DFT results

According to PBEsol, TaNbN2 (P-6m2) has a bulk modulus of 353 GPa.
According to PBE+D3(BJ), CdI2-type HfSe2 has a bulk modulus of 37 GPa.
According to PBE, B1 SrS has a bulk modulus of 49 GPa. Experiment gives it a bulk modulus of 58 GPa.
At the PET-OMat-S (machine-learned potential) level, rock-salt TaC (Fm-3m) shows a bulk modulus of 323 GPa. Experiment gives it a bulk modulus of 330 GPa.
At the vdW-DF-C09 level, MnNbBr6 (P-31m) shows a bulk modulus of 19 GPa.
According to PET-OMat-S (machine-learned potential), Al3GaSb2As2 (Fmm2) has a bulk modulus of 55 GPa.
At the PET-MAD-S 1.6 (machine-learned potential) level, Mg3Cd3S3Te2Se (P31m) shows a bulk modulus of 48 GPa.
According to PBEsol, ThRu2Ge2 (I4/mmm) has a bulk modulus of 169 GPa.
At the PBEsol level, Al5P3As2 (Imm2) shows a bulk modulus of 80 GPa.
According to PBEsol, HfThSi2O8 (I-4m2) has a bulk modulus of 197 GPa.
At the PBEsol level, MnCoF4 (Cmmm) (remark: not the ground state) shows a bulk modulus of 102 GPa.
According to PBEsol, Ge4Te3S (R3m) has a bulk modulus of 45 GPa.